Computed values

## Na3GdBr3Cl3 (R3)
r2SCAN+rVV10 results
Br quadrupolar coupling magnitude: 56.8 MHz
highest-frequency Br NQR line: 31.1 MHz
Vzz(Cl): 3.49 ×10²¹ V/m²
EFG asymmetry (Cl): 0.92
Cl quadrupolar coupling magnitude: 6.89 MHz
highest-frequency Cl NQR line: 3.90 MHz

## SrAuZn2Al (Imm2)
r²SCAN results
modulus of rigidity: 26.1 GPa
Young's modulus: 69.4 GPa
Poisson ratio (ν): 0.33
mass per unit volume: 7.07 g cm⁻³
bulk modulus −V(∂P/∂V): 66.8 GPa
universal anisotropy index (5G_V/GR + KV/KR − 6): 0.76

## Sc(NO3)2(OH)·3H2O (P-1)
r2SCAN+rVV10 results
me* (DOS): 4.5 m0
conduction band effective density of states Nc at 300 K: 2.4e+20 per cm³
splitting between the lowest and second-lowest conduction bands: 0.12 eV
effective mass of a hole (m*h): 27 m0
effective hole mass for density of states calculations: 18 m0
hole effective density of states (Nv) at 300 K: 1.9e+21 per cm³

## Sb4Te2S (R-3m)
r2SCAN+rVV10 results
solar absorptivity of the opaque material: 42 %
daylight transmittance of a 10 nm film: 9 %
hyperbolic window width: 0.00 eV
average interband contribution to Im(ε) in the 800–2500 nm range: 20